First-principles data

[r²SCAN with HSE06 band edges] CrGe on CdTe(001) (remark: this method failed a lab check: a barrier's change between two contacts on one III–V crystal; this method failed a lab check: a barrier's change between two nitrides or other such compounds on Si or Ge): electron barrier height = 0.29 eV, hole barrier height = 0.95 eV
[r²SCAN with HSE06 band edges] Zr2Ga on SiGe(001) (remark: this method failed its lab check): electron barrier height = 0.38 eV, hole barrier height = 0.65 eV